[HSE03] ScNi4Ga (Cmmm, orthorhombic): lowest zone-center optical phonon frequency (negative if imaginary) = 79.85 cm^-1
[HSE06] SrNi2Si2 (I4/mmm, tetragonal), -2.4% biaxial strain in the (001) plane: calculated VBM–CBM gap = 0.00 eV
[MACE-MPA-0 (machine-learned potential)] Ru2Al2Ge (P-3m1, trigonal): compression modulus = 152 GPa
[PBEsol] Pb2GeS2Se (I4/mmm, tetragonal): G_Hill = 28.62 GPa, Young's modulus (Voigt–Reuss–Hill average) = 73.80 GPa, elastic modulus C11 = 103.2 GPa, elastic modulus C12 = 58.45 GPa, elastic modulus C13 = 16.53 GPa
[rev-vdW-DF2] SnGe3S8 (P1, triclinic): orientationally averaged effective hole mass (harmonic average) = 1.119 m0, energy relative to the composition-weighted average of SnS2 and GeS2 in their P21 forms = -5.416 meV per atom
[LDA] Ta3Pt (Pm-3n): electronic DOS in a window of about ±0.2 eV centered on the Fermi energy = 1.206 states/eV per atom, G_Hill = 103.7 GPa, Young's modulus (Voigt–Reuss–Hill average) = 273.7 GPa, elastic modulus C11 = 478.5 GPa, elastic modulus C12 = 140.8 GPa, elastic modulus C44 = 73.99 GPa
[PBEsol] PtNiAgAl3 (P4mm, tetragonal), on the lattice of PtNiCuAl3 (remark: without LO-TO splitting): top zone-centre optical mode = 422 cm^-1
[PET-OMat-S (machine-learned potential)] NaLi2LaSb2 (P-3m1, trigonal): ΔE_f = -0.83 eV/atom
[PBEsol] MgMo2Au3 (P4/mmm): ρ_0λ within the basal plane = 6.738 10⁻¹⁶ Ω m², ρ_0λ along c = 30.03 10⁻¹⁶ Ω m², Poisson's ratio (Hill) = 0.342, longitudinal wave speed c_L in a polycrystal = 4.380 km s⁻¹, transverse wave speed c_T in a polycrystalline solid = 2.144 km s⁻¹, Debye temperature from elastic constants = 284.0 K
[rVV10] TiPtS2Se2 (P-3m1, trigonal), at 6 GPa: electronic DOS in a window of about ±0.2 eV centered on the Fermi energy = 0.249 states/eV per atom
[mBEEF] GaAlB2N4 (R3m, rhombohedral), +2% biaxial strain in the (0001) plane: E_strained − E_unstrained = 11.10 meV per atom, mean in-plane stress σ_∥ (positive = tensile) = 11.59 GPa
[HSEsol+SOC] NbW3 (P42/mmc, tetragonal): electronic DOS in a window of about ±0.2 eV centered on the Fermi energy = 0.476 states/eV per atom
[PBEsol] HfMnRu2 (P4/mmm, tetragonal): lowest zone-center optical phonon frequency (negative if imaginary) = 120.1 cm^-1
[PBEsol] TaNbB4 (Pmma, orthorhombic), 2 + 2 superlattice: compression modulus = 311 GPa
[PET-OMAD-S (machine-learned potential)] ScZrN2 (P4/mmm, tetragonal), -0.5% uniaxial strain along [110]: E_strained − E_unstrained = 0.400 meV per atom, uniaxial stress (tension positive) = -2.316 GPa
[SG4] MgGeN2 (I-42d, tetragonal): orientationally averaged effective hole mass (harmonic average) = 0.528 m0, G_Hill = 77.59 GPa, Young's modulus (Voigt–Reuss–Hill average) = 200.1 GPa, elastic modulus C11 = 248.7 GPa, elastic modulus C12 = 102.7 GPa